Calculated properties

compound	space group	case	method	remark	result
isolated neutral V–Cr atom pair	-	lowest state found, referenced to the free atoms	scalar-relativistic MP2	not checked against measurements	interatomic potential at 0.25 Å 6380.2 eV; interatomic potential at 0.3 Å 4087.0 eV; interatomic potential at 0.35 Å 2733.5 eV; interatomic potential at 0.4 Å 1910.4 eV; interatomic potential at 0.45 Å 1389.3 eV; interatomic potential at 0.5 Å 1028.9 eV
diamond cubic Si	#227	H at an interstitial site (H$_{i}$), charge 0, spin 1/2, about D3d symmetry, nucleus: Si with 4 Si at 2.35 to 2.36 Å, 4.46 Å from the atom with the most spin, mean of 6 alike	HSE	this charge is never the stable one; probably depends on the cell's size; the isotropic part lacks core polarization	²⁹Si isotropic hyperfine coupling constant -8.17 MHz; b(²⁹Si) (A∥ = a + 2b) -0.24 MHz
non-crystalline InGaZnO$_{4}$ formed by cooling at 270 kelvin per picosecond	-	O atom (bonded to 2 In and 2 Ga; 2.62 Å from the defect) at interstitial H (charge -1; as a hydroxyl; nearest metals Ga at 2.4 Å, In at 2.6 Å, In at 2.6 Å, Zn at 3.0 Å and Ga at 3.2 Å)	LAK on r²SCAN geometries	such values missed their lab check; a learned potential made the glass; it may ionize in a larger cell; metals trap two of the electrons, and in HSE06 such forms are almost never as stable as charge +1; includes a lasting rearrangement of the glass	¹⁷O NMR quadrupolar coupling parameter C_Q -2.64 MHz
AlH2(dmap) adsorbed on Cu(111)	-	dmap: 1-dimethylamino-2-propoxide	rev-vdW-DF2	some starts fell apart, so it may be short-lived	shortest Al-Cu distance (adsorbate Al, surface Cu) 2.45 Å; shortest H-Cu distance (adsorbate H, surface Cu) 1.60 Å; longest C-C bond length in the adsorbate 1.54 Å; intramolecular Al–O bond length of the adsorbed species 1.75 Å; intramolecular C–O bond length of the adsorbed species 1.41 Å; intramolecular Al–N bond length of the adsorbed species 2.08 Å
gaseous SeO2⁻	-	doublet, anion of: selenium dioxide	ωB97X-D3(BJ)	-	Hirshfeld charge on Se 0.06 e; q$_{Hirshfeld}$ per O atom -0.53 e; Hirshfeld spin population ρ$_{spin}$(Se) 0.54; per-atom O Hirshfeld spin population 0.23
baddeleyite-type HfO$_{2}$	-	Ir at an interstitial site (Ir$_{i}$), charge +1, atom: Ir with 4 O at 2.05 to 2.06 Å and 2 Hf at 2.54 Å, part of the defect	r²SCAN ΔSCF	such values missed their lab check, which had only other elements; the frozen core may make Ir's shifts too large	Ir 4f core-level binding energy shift relative to substitutional Ir on the Hf site in charge state -1 -0.80 eV; initial-state Ir 4f binding-energy shift with respect to the Ir_Hf defect with charge -1 -0.52 eV; final-state component of the Ir 4f CLS (vs. Ir_Hf with q = -1) -0.28 eV
gas-phase dissociative electron attachment e⁻ + Ta(NtBu)H3 → TaH3⁻ + NtBu	-	-	r²SCAN-D4//ωB97X-D3(BJ)	not checked against measurements	thermodynamic threshold energy at 0 K 5.52 eV
amorphous Al$_{2}$O$_{3}$ surface with an OH density of 7.2 nm⁻²	-	reaction [C8H17S]* + MoCl5 → Cl* + [C8H17S]MoCl4 at a full inhibitor layer of 1-octanethiol (bound by OctSH + OH* → C8H17S* + H2O; 4.5 per nm²), surface cell area 1.11 nm², p = 10 Pa	transition-state theory on HSE06-D3(BJ)//r²SCAN+rVV10	not checked against measurements; from a constrained structure, not a true saddle; one patch of a glass that a learned potential made; the slab has a lower form; the top may be a constrained point on the way into the layer; with estimated vibrations	log10 of the reverse rate constant in s⁻¹ at 400 °C 4.4; log10 of the reaction probability per impingement at T = 400 °C -5.6